Ti5Si3 (space group P63/mcm), oxygen hopping between interstitial positions, top of the minimum-energy path for diffusion along [001], 3 Ti in the first coordination shell of O / DFT-r2SCAN / nearest O–Ti separation: 1.92 Å / distance from O to the nearest ideal Ti lattice site: 1.86 Å / jump length of O: 2.56 Å
TiN (space group Fm-3m), bound O–vacancy pair, with the vacancy on the N site,, O coordinated by 6 Ti / DFT-r2SCAN / nearest O–Ti separation: 2.21 Å / off-centre distance of oxygen from the closest ideal nitrogen site (vacated): 0.00 Å